First-principles data

DD-PBE0 run on N on O's site in amorphous InGaZnO4 of low density (5.24 g/cm³), at an O site originally bonded to Ga at 1.82 Å, In at 2.15 Å, In at 2.19 Å (remark: a learned potential made the glass; not checked against measurements, and a related check on crystals missed; one site in one model) finished: Ec − ε(+/-) = 1.45 eV, ε(+/-) − Ev = 2.36 eV